1. MoSiGe (P3_212): PET-OMat-S (machine-learned potential) formation energy -0.23 eV/atom
2. cubic LuH2: DFT-PBEsol formation energy -0.75 eV/atom; vs measured: formation enthalpy = -208 kJ/mol
3. SiSeS (P2_1): rVV10 formation energy -0.55 eV/atom
4. SrPdAuSi2 (I-4m2): vdW-DF2 formation energy -0.49 eV/atom